{"compound": "initially clean Al(111) with 4.8 Br atoms added per nm²", "system": "recoil ejection of AlBr from the surface, AlBr with its shared ligands kicked outward normal to the surface, its Al bonded to 7 surface Al atoms and its Br atoms making 1 bonds to surface Al, Al 3.38 Å under the uppermost atom, 0.83 nm², 0 K, one run at 3.276 eV recoil", "method": "r2SCAN molecular dynamics", "strongest force attracting the AlBr species back towards the surface [eV/Å]": 1.18, "increase in AlBr height at maximum force F_max [Å]": 0.640, "polar emission angle of AlBr on clearing the surface [deg]": 19, "translational kinetic energy of AlBr parallel to the surface at the moment of escape [eV]": 0.02, "kinetic energy of AlBr in its center-of-mass frame as it clears the surface [eV]": 0.02, "lattice kinetic energy as the departing AlBr clears the slab [eV]": 0.29}